Simulation summary

amorphous SiO2 with a free OH density of 1.4 nm⁻², etch step (*O)3Si(OH) + H2O(g) → (*O)2Si(OH)2 + *OH (H2O breaking the Si-O back bond), initial d(Si-O) = 1.62, 1.64, 1.64, 1.66 Å at the reacting Si, 1.66 Å bond broken, cell area 1.45 nm²
functional: HSE06-D3(BJ)//r²SCAN+rVV10
remark: one patch of a glass that a learned potential made; one site of one small amorphous model; other bonds change too; the surface is metastable, as it has a lower form
calculated band gap of the thin slab with adsorbed products, including surface states: 6.86 eV

InGaZnO4 in P2/m, vacancy of In, with its cations ordered, on the In site with 6 O neighbours at a mean 2.19 Å, net spin 1 μB at charge -2 and 0 μB at charge -3
functional: DD-r²SCAN + one-dimensional multiphonon theory with HSE06 coupling
remark: from an extrapolated curve; near or past the s-wave limit, so it only shows fast capture; such values missed their lab check badly, and real capture can be far faster
hole-capture cross section of the -3 charge state at 300 K, direct multiphonon process: 6.1e-16 cm²